Simulation summary

Compound & System & Functional & Remark & Segregation energy from a substitutional site in bulk MoSi2 (negative if bound) (most stable site) [eV] \\
\hline
substitutional As on the Si sublattice at the (211) twin boundary in C11b MoSi$_2$ & one impurity atom per 0.85 nm² & DFT-r2SCAN & not checked against measurements & -0.49 \\